{"formula": "W(110) (clean surface)", "case": "reaction WF6 → WF5* + F* at a full inhibitor layer of acetylacetone (enol) (bound by Hacac → C5H7O2* + ½ H2; 2.7 per nm²), 1.48 nm² cell", "xc": "rev-vdW-DF2//r²SCAN+rVV10", "remark": "not checked against measurements; the inhibitors move aside, over an unknown barrier", "reaction energy from the separated reactants to the adsorbed products [eV]": 0.88}
{"formula": "a-HfO2 substrate with 6.7 OH per nm² after the Ru(PhEt)(Et-chd) precursor has reacted with a surface O-H group to give bound O-Ru(PhEt)(Et-chd·H)", "case": "reaction Ru(PhEt)(Et-chd·H)* + H2 → Ru(Et-chd·H)(H2)* + PhEt (with further changes of bonds), 1.19 nm² cell", "xc": "optB88-vdW//r²SCAN+rVV10", "remark": "not checked against measurements; one patch of a glass that a learned potential made; other bonds change too; the precursor's own reaction is doubtful", "reaction energy from the separated reactants to the adsorbed products [eV]": -0.11, "energy of the separated products relative to the separated reactants [eV]": 0.20, "desorption energy of the gaseous by-product [eV]": 0.31}
{"formula": "Si(100)-(2×1), with one H on each dimer atom, carrying the product of Si-H* + Ru(cymene)(chd) → Si-Ru(cymene)(chd·H)*", "case": "reaction Ru(cymene)(chd·H)* + H2 → Ru(chd·H)(H2)* + cymene (with further changes of bonds), 1.18 nm² cell", "xc": "r²SCAN+rVV10", "remark": "not checked against measurements; other bonds change too; the precursor's own reaction is doubtful", "energy of the separated products relative to the separated reactants [eV]": 0.11}
{"formula": "Mo(110) (clean surface)", "case": "reaction MoF6 → MoF4* + F* + F* at a full inhibitor layer of trimethoxy(propyl)silane (bound by Si(nPr)(OMe)3 → SiC5H13O2* + CH2O* + ½ H2; 2.0 per nm²), less one molecule per cell,, 1.54 nm² cell", "xc": "rev-vdW-DF2//r²SCAN+rVV10", "remark": "not checked against measurements; its electronic state is in doubt", "reaction energy from the separated reactants to the adsorbed products [eV]": -4.23}
{"formula": "methylated amorphous SiO2 with 2.8 Si-CH3/nm² and 1.4 OH/nm² (model of SiOCH)", "case": "reaction Si(NCO)4 → SiC4N4O4(CH3)* (in which the surface's Si-C bond parts, with what it took from the surface in brackets), 1.45 nm² cell", "xc": "HSE06-D3(BJ)//r²SCAN+rVV10", "remark": "not checked against measurements; one patch of a glass that a learned potential made; the slab may have a lower form", "reaction energy from the separated reactants to the adsorbed products [eV]": -1.28}
{"formula": "bare TiN(100) slab", "case": "reaction [C6H6N]* + InMe3 → Me* + [C6H6N]InMe2 (InMe3 = trimethylindium) at a full inhibitor layer of aniline (bound by aniline → C6H6N* + ½ H2; 4.5 per nm²), 1.78 nm² cell", "xc": "rev-vdW-DF2//r²SCAN+rVV10", "remark": "not checked against measurements", "energy of the separated products relative to the separated reactants [eV]": 1.80}
{"formula": "amorphous MoO3 with 4.1 OH per nm² (a model of molybdenum's native oxide), carrying the product of O-H* + Mo(NtBu)2(NMe2)2 → O-Mo(NtBu)2(NMe2)* + HNMe2", "case": "reaction Mo(NtBu)2(NMe2)* + H2 → MoH(NtBu)(NHtBu)(NMe2)*, 1.46 nm² cell", "xc": "rev-vdW-DF2//r²SCAN+rVV10", "remark": "not checked against measurements; one patch of a glass that a learned potential made", "reaction energy from the separated reactants to the adsorbed products [eV]": -0.30}
{"formula": "Cu(111) (clean surface)", "case": "reaction CoCp(CO)2 → Co(CO)2* + C5H5* (CoCp(CO)2 = dicarbonyl(cyclopentadienyl)cobalt) at a full inhibitor layer of aniline (bound by aniline → C6H6N* + ½ H2; 5.4 per nm²), less one molecule per cell,, 1.48 nm² cell", "xc": "rev-vdW-DF2//r²SCAN+rVV10", "remark": "not checked against measurements; a product has no bond to the surface, and might desorb; the inhibitors move aside, over an unknown barrier", "reaction energy from the separated reactants to the adsorbed products [eV]": 1.91}
{"formula": "hexagonal-phase La2O3(0001) hydroxylated to 10.0 OH groups/nm²", "case": "reaction [C6H6N]* + HfCl4 → Cl* + [C6H6N]HfCl3 at a full inhibitor layer of aniline (bound by aniline + OH* → C6H6N* + H2O; 3.3 per nm²), less one molecule per cell,, 1.20 nm² cell", "xc": "r²SCAN+rVV10", "remark": "not checked against measurements; the slab has a lower form; the surface has many forms, and lower ones may exist", "energy of the separated products relative to the separated reactants [eV]": -0.43}
{"formula": "Ru(0001) (clean surface)", "case": "reaction Rh(acac)3 → C15H20O6Rh* + H* (by C-H scission; Rh(acac)3 = tris(acetylacetonato)rhodium), 1.57 nm² cell", "xc": "rev-vdW-DF2//r²SCAN+rVV10", "remark": "not checked against measurements", "ΔE_rxn (separated reactants → adsorbed products, surface annealed) [eV]": -3.40}
{"formula": "amorphous Al2O3 with 7.2 OH/nm²", "case": "reaction O-H* + Ru(dmpd)2 → O-Ru(dmpd)* + Hdmpd (Ru(dmpd)2 = bis(2,4-dimethylpentadienyl)ruthenium), 2.22 nm² cell", "xc": "ωB97M-V//r²SCAN+rVV10", "remark": "not checked against measurements; one patch of a glass that a learned potential made; the slab has a lower form", "reaction energy from the separated reactants to the adsorbed products [eV]": -0.42, "energy of the separated products relative to the separated reactants [eV]": 0.36, "desorption energy of the gaseous by-product [eV]": 0.78}
{"formula": "disordered RuO2 adlayer on Ru(0001) with surface OH coverage of 3.8 per nm² (model of native RuOx on Ru)", "case": "reaction [C4H9S]* + Ru(EtCp)2 → EtCp* + [C4H9S]Ru(EtCp) (Ru(EtCp)2 = bis(ethylcyclopentadienyl)ruthenium) at a full inhibitor layer of butanethiol (bound by BuSH + OH* → C4H9S* + H2O; 3.8 per nm²), 1.57 nm² cell", "xc": "r²SCAN+rVV10", "remark": "not checked against measurements; one patch of a glass that a learned potential made", "energy of the separated products relative to the separated reactants [eV]": 3.39}
{"formula": "β-Si3N4(0001) with 6.0 OH and 6.0 NH per nm², carrying the product of O-H* + MoCp2H2 → O-MoH(C5H5)2* + H2", "case": "reaction MoH(C5H5)2* + H2 → MoH2(C5H5)* + CpH, 1.50 nm² cell", "xc": "optB88-vdW//r²SCAN+rVV10", "remark": "not checked against measurements; the gaseous product is hardly bound there; the slab has a lower form", "reaction energy from the separated reactants to the adsorbed products [eV]": 1.93}
{"formula": "amorphous InGaZnO4 with 6.9 OH/nm²", "case": "reaction MoOCl4 → MoOCl3* + Cl*, 1.16 nm² cell", "xc": "rev-vdW-DF2//r²SCAN+rVV10", "remark": "not checked against measurements; one patch of a glass that a learned potential made; other bonds change too; the slab has a lower form", "reaction energy from the separated reactants to the adsorbed products [eV]": -2.02}
{"formula": "hydroxylated wurtzite ZnO(0001), with 5.6 bridging OH per nm²", "case": "reaction O-[C3H9Si]* + MoO2Cl2 → O-MoOCl2(O[C3H9Si])* at a full inhibitor layer of (dimethylamino)trimethylsilane (bound by SiMe3(NMe2) + H* → SiC3H9* + C2H7N; 2.8 per nm²), less one molecule per cell,, 1.44 nm² cell", "xc": "optB88-vdW//r²SCAN+rVV10", "remark": "not checked against measurements; other bonds change too; the polar slab has an unscreened field", "reaction energy from the separated reactants to the adsorbed products [eV]": -1.66}
{"formula": "bare NiSi(010) surface, indexed in Pnma with b as the shortest axis", "case": "reaction Mo(CO)6 → MoC5O5* + CO*, 1.13 nm² cell", "xc": "r²SCAN+rVV10", "remark": "not checked against measurements; the slab has a lower form", "reaction energy from the separated reactants to the adsorbed products [eV]": -2.14}
{"formula": "hydroxylated m-ZrO2(-111) slab carrying 4.5 bridging OH per nm²", "case": "reaction Zr(NMe2)4 → Zr(NMe2)4* (between the inhibitors; Zr(NMe2)4 = tetrakis(dimethylamido)zirconium) at a full inhibitor layer of butanethiol (bound by BuSH + OH* → C4H9S* + H2O; 3.0 per nm²), less one molecule per cell,, 1.33 nm² cell", "xc": "optB88-vdW//r²SCAN+rVV10", "remark": "not checked against measurements", "reaction energy from the separated reactants to the adsorbed products [eV]": -1.91}
{"formula": "2×1 reconstruction of the Si0.5Ge0.5 (100) surface terminated with one hydrogen per dimerized atom", "case": "reaction GeCl4 → GeCl3* + Cl*, 1.22 nm² cell", "xc": "rev-vdW-DF2//r²SCAN+rVV10", "remark": "not checked against measurements; one random arrangement of the alloy; other bonds change too", "reaction energy from the separated reactants to the adsorbed products [eV]": -0.70}
{"formula": "amorphous Ta2O5 carrying chemisorbed O-Ru(EtCp)* (from Ru(EtCp)(NC4H4) + O-H*, pyrrole eliminated), 4.7 OH per nm²", "case": "reaction Ru(EtCp)* + H2 → RuH* + EtCpH, 1.27 nm² cell", "xc": "optB88-vdW//r²SCAN+rVV10", "remark": "not checked against measurements; one patch of a glass that a learned potential made; the slab has a lower form", "reaction energy from the separated reactants to the adsorbed products [eV]": -0.07, "energy of the separated products relative to the separated reactants [eV]": 2.13, "desorption energy of the gaseous by-product [eV]": 2.20}